Simulation summary

When thermal ALD cycle WBr5/purge/NH3/purge/H2/purge for W growth on W(110) (doses: 10 Pa for 2 s then 100 Pa for 10 s then 100 Pa for 10 s, with 5 s purges) is calculated with a mean-field microkinetic model on optB88-vdW//rev-vdW-DF2 (worse than guessing on published processes) (remark: this model missed its lab check; depends on steps whose barriers are unknown; saturation is unsure, as dense layers rebuild the surface; no growth of W; that may be false, as this functional puts deposition too far uphill; the outcome rests on a by-product's vapour pressure, which is very unsure), the net per-cycle W growth at 200 °C is 0.00 atoms/nm².